Computed values

HSE06 on r2SCAN+rVV10 geometries run on vacuum-separated HfO₂ (-111) slab containing 2 cation layers and constructed from the monoclinic structure (space group P21/c), double-sided H₂O adsorption, 4 per side per 44 Å² cell (remark: not checked against measurements; some molecules are loosely bound and turn easily; sensitive to the arrangement of H; the k-mesh can miss a band edge) finished: ionisation energy (mean of both faces) = 6.20 eV, E_vac − E_CBM averaged over both faces = 0.71 eV, calculated energy gap (counting any surface states) = 5.5 eV
HSE06 on r2SCAN+rVV10 geometries run on free-standing (110) film of 10 cation layers cut from zinc blende (F-43m) AlN, indexing cell: 4.4 × 4.4 × 4.4 Å, adsorbates: none (remark: not checked against measurements; the k-mesh can miss a band edge) finished: ionisation energy (mean of both faces) = 6.38 eV, E_vac − E_CBM averaged over both faces = 2.35 eV, calculated energy gap (counting any surface states) = 4.0 eV
r2SCAN+rVV10 run on vacuum-separated Hf₀.₅Zr₀.₅O₂ (001) slab containing 3 cation layers and constructed from the monoclinic structure (space group P21/c), alternating Hf and Zr planes, bare surfaces (remark: the same calculation in HSE06 missed its lab check; it may have no barrier to the lower form; only metastable; the k-mesh can miss a band edge) finished: bulk-referenced ionization potential on the side with the higher vacuum level = 7.74 eV, bulk-referenced ionization potential on the side with the lower vacuum level = 7.46 eV
r2SCAN+rVV10 run on free-standing (110) slab of polar orthorhombic (Pca21) ZrO₂ with 8 cation layers, c as the polar axis, uptake of 1 HCl per surface in a 37 Å² cell (remark: not checked against measurements; sensitive to the arrangement of H; the k-mesh can miss a band edge) finished: ionisation energy (mean of both faces) = 7.96 eV, E_vac − E_CBM averaged over both faces = 3.59 eV, calculated energy gap (counting any surface states) = 4.4 eV